Cs3N8O8Sc8Zr4 (#166) by r2SCAN+rVV10 => formation energy -2.66 eV/atom
(11-20) CN3Ta4 surface (#187) by r2SCAN => work function 4.51 eV